Calculated properties

Calculations on a Mo-for-In substitution in cubic indium sesquioxide (indium site of C2 point symmetry, charge q = +3, scattering from mobile carriers omitted, [defect] = 1 × 10²⁶ m⁻³) with PBEsol (partly with r2SCAN force constants) + T-matrix and Boltzmann transport (remark: the same calculation in r2SCAN missed its lab check on dopants that give free carriers) yield a lattice thermal conductivity at 300 K (with only the defect's mass change) of 12.8 W/(m K).
Calculations on an In-for-Hf substitution in baddeleyite-type hafnium dioxide (charge state 0, total spin 1/2, approximate point group C1) with HSE06 (remark: a lower, rearranged state exists) yield a net spin on all the Hf atoms of -0.03 electrons, a net spin on all the In atoms of 0.00 electrons and a net spin on all the O atoms of 1.03 electrons.
Calculations on a Sb-for-Ga substitution in GaN (gallium(III) nitride) (neutral charge state) with r²SCAN yield a displacement of Sb from the lattice site of 0.11 Å.
Calculations on the reaction Si-O + H2 → Si-H + H-O of one molecule with one Si-O bond in amorphous SiO2 (OH/Si = 1/6, modeled as Si36O75H6) (at one 1.63 Å bond picked for a low product, with the attacked Si bonded to 4 O, and the leaving O to 2 Si at an angle of 125° to the bond, at the transition state) with r2SCAN+rVV10 (remark: the glass is a bond-switching model) yield a Bader charge of the attacked Si of 3.21 e, a Bader charge of the leaving O of -1.55 e, a Bader charge of the molecule's attacking H of -0.61 e and a Bader charge of the transferred H of 0.56 e.
Calculations on triethylaluminium adsorbed on a full inhibitor layer of (dimethylamino)trimethylsilane (bound by SiMe3(NMe2) → SiC5H14N* + ½ H2; 2.0 per nm²) on clean tungsten (110) surface (1.48 nm² supercell) with r2SCAN+rVV10 yield a shortest distance from the molecule's Al to an inhibitor's C of 2.64 Å, a height of the precursor's Al above the undisturbed layer's top heavy atom of 2.1 Å and a net Bader charge of the adsorbed molecule of -0.02 e.
With PBEsol on HSE06 geometries, we obtain for Se on Si's site next to a vacancy of Si in diamond cubic Si (Fd-3m) (charge +1, spin 1/2, about Cs symmetry) a net spin on all the Se atoms of 0.01 electrons and a net spin on all the Si atoms of 0.99 electrons.
Calculations on V_O near the a-ZrO2/a-Al2O3 interface (layer: amorphous ZrO2, distance from interface 1: 1.8 Å, bonded atoms: 4 Zr) with HISS (remark: one site in one model; the glass itself may hold the carrier; a lower structure may be missing; the same calculation in HSE06 missed its lab check) yield a transition level above valence band of amorphous ZrO2 (+2/+1) of 5.10 eV.
With RPBE-D3//r2SCAN+rVV10, we obtain for acetic acid adsorbed on amorphous SiO2 with 2.1 OSiMe3 and 2.1 OH per nm² (coverage 0.69 per nm², reacted: C3H7O2 (with CH3 from the surface, on Si)) (remark: not checked against measurements; one small patch, and a learned potential made the glass; the surface is metastable, as it has a lower form; other products may be lower) a reactive adsorption energy from the gas (negative if exothermic) of -0.87 eV.
Calculations on gaseous BH3(NHMe2) (name: (dimethylamine)trihydridoboron) with binary-encounter-Bethe (BEB) theory on Hartree-Fock orbitals with an ωB97M-V threshold (remark: not checked against measurements) yield an electron-impact ionization rate coefficient (Maxwellian electrons, kT = 2 eV) of 2.6e-16 m³/s, an electron-impact ionization rate coefficient (Maxwellian electrons, kT = 3 eV) of 2.2e-15 m³/s, an electron-impact ionization rate coefficient (Maxwellian electrons, kT = 5 eV) of 1.4e-14 m³/s and an electron-impact ionization rate coefficient (Maxwellian electrons, kT = 10 eV) of 7.6e-14 m³/s.
With rev-vdW-DF2, we obtain for CH3Cl(ads) on Mo(321) (remark: this method missed its lab check) an adsorption energy (negative if bound) of -0.88 eV and a formation energy (against CH4(g), HCl(g) and H2(g)) of -0.03 eV.
Calculations on a Zn atom (bonded to 4 O at 1.89 to 2.03 Å) in low-density non-crystalline InGaZnO4 (mass density 5.53 g/cm³) (defect-free, melt-quenched sample 1) with LAK on r2SCAN geometries (remark: such values missed their lab check; a learned potential made the glass) yield a quadrupole coupling C_Q of ⁶⁷Zn of 21.6 MHz.
With r²SCAN, we obtain for the In-F pair (In_Sn–F_O) in rutile stannic oxide (defect charge of 0) a Bader charge of O (one atom 2.1 Å from the defect's centre) of -1.27 e, a Bader charge of O (mean over 2 atoms 2.3 Å from the defect's centre) of -1.27 e, a Bader charge of O (one atom 2.6 Å from the defect's centre) of -1.28 e, a Bader charge of Sn (one atom 2.6 Å from the defect's centre) of 2.58 e, a Bader charge of Sn (one atom 3.0 Å from the defect's centre) of 2.58 e and a Bader charge of O (mean over 2 atoms 3.1 Å from the defect's centre) of -1.28 e.
With r2SCAN-D4//ωB97X-D3(BJ), we obtain for gas-phase MoCl2(CO)2⁺ production via e⁻ + MoCl2(CO)3 → MoCl2(CO)2⁺ + CO + 2e⁻ (remark: not checked against measurements; a ground state's spin is unsure) a thermochemical threshold energy at 0 K of 9.52 eV.
Calculations on one impact of a neutral 14.3 eV Xe atom on bare Pt(111) (incident at 45° from the normal, on a line that passes 1.63 Å from Pt at the top and 1.95 Å from Pt at the top, slab at 0 K, at the moment of the greatest force on the projectile) with PBEsol on r2SCAN geometries (remark: not checked against measurements; one trajectory, not a mean) yield a potential energy (relative to the slab at rest and the projectile far away) of 4.23 eV.
With RPBE//rev-vdW-DF2, we obtain for SiI(CH3)3* dissociation into SiI(CH3)2* and CH3* on Cu(111) (remark: only an estimate, as no saddle converged) an energy of the transition state relative to the gas-phase reactant of 1.77 eV.
Calculations on the molecular O2 interstitial defect in amorphous GaZnO (Ga/Zn = 1/5) (at a site beside a void where it rests at charge 0 as a triplet O2 molecule, with O bonded to Zn at 2.44 Å, and O bonded to Zn at 2.40 Å) with HSE06 (remark: a learned potential made the glass; not checked against measurements, and a related check on crystals missed; one site in one model) yield an effective correlation energy U of 0.12 eV.
Calculations on splitting of chemisorbed CH3CHCHC(CH3)O into adsorbed CH3CCHC(CH3)O and a hydrogen adatom on Al-terminated θ-CuAl2(001) with RPBE//rev-vdW-DF2 yield an activation barrier from the adsorbed reactant of 1.28 eV and an energy of the transition state relative to the gas-phase reactant of 0.09 eV.
Calculations on gaseous CHF2CHF⁻ (singlet, in loosely held pieces, anion of: 1,2,2-trifluoroethyl radical) with ωB97X-D3(BJ) yield a zero-point energy of 0.980 eV, a lowest harmonic wavenumber of 92 cm-1 and a highest harmonic wavenumber of 3204 cm-1.
Calculations on the gas-phase reaction MoCpMe(CO)3 + SiH4 → MoCpH(CO)3 + SiH3Me with transition-state theory on ωB97M(2)//PBE0-D3(BJ) (remark: not checked against measurements; oxidative addition wasn't searched) yield a log10 of the rate per molecule in s⁻¹ under 100 Pa of the co-reactant (200 °C) of -20.4, a log10 of the rate per molecule in s⁻¹ under 100 Pa of the co-reactant (300 °C) of -16.4 and a log10 of the rate per molecule in s⁻¹ under 100 Pa of the co-reactant (400 °C) of -13.6.
Calculations on the aqueous cleavage of the Si-O bond of SiF3-OSiF3 (a cluster model of SiO2) by acid hydrolysis with H3O⁺ (3 further explicit waters, etchant at 1 mol/L, an alternative to the lowest path found, associative path) with LC-ωPBE-D3(BJ)/SMD//B3LYP-D4 (remark: this method missed its lab check; the vibrations don't confirm a saddle; probably too high, as the hydronium must stay beside the bond) yield a Gibbs energy barrier at 25 °C (largest rise from the reactants or any minimum reached first) of 66.9 kJ/mol.
With ωB97M-V//PBE0-D3(BJ), we obtain for the gas-phase reaction Al(N(CH3)2)2F → AlH(N(CH3)2)F + CH3NCH2 (remark: this method missed its lab check on main-group barriers) an activation enthalpy at 298 K (one step) of 174.9 kJ/mol.
With r2SCAN-D4/SMD//B3LYP-D4, we obtain for Si-H bond oxidation by aqueous HO2⁻ (SiGe cluster model Si(GeH3)2(SiH3)-H) (stepwise oxidation mechanism, 3 additional explicit waters, etchant concentration 1 mol/L) (remark: this method missed its lab check; the change with temperature is unreliable) a log10 of the Eyring rate per bond in s⁻¹ (80 °C, 1 mol/L of etchant) of 4.3.
With LAK, we obtain for cubic Mo3Pd2N (P4_132, #213) (crystal structure from r2SCAN) a ballistic conductance per area (across the (001) plane) of 0.147 ×10¹⁵ S/m², a ballistic conductance per area (across the (110) plane) of 0.136 ×10¹⁵ S/m² and a ballistic conductance per area (across the (111) plane) of 0.141 ×10¹⁵ S/m².
Calculations on the aqueous cleavage of the Sb-O bond of Sb(OH)2-OSb(OH)2 (a cluster model of the native oxide of a III-V compound of Sb) by HF2⁻ (explicit solvation by 3 further H2O, 1 mol dm⁻³ etchant, by an associative mechanism) with ωB97M-V/SMD//B3LYP-D4 (remark: this method missed its lab check) yield a gas-phase electronic part of the Gibbs energy barrier at 25 °C of -118.5 kJ/mol, a continuum solvation part of the Gibbs energy barrier at 25 °C of 94.3 kJ/mol, a zero-point part of the Gibbs energy barrier at 25 °C of 0.9 kJ/mol, a thermal enthalpy part of the Gibbs energy barrier at 25 °C of -2.0 kJ/mol and an entropic (-TΔS) part of the Gibbs energy barrier at 25 °C of 59.8 kJ/mol.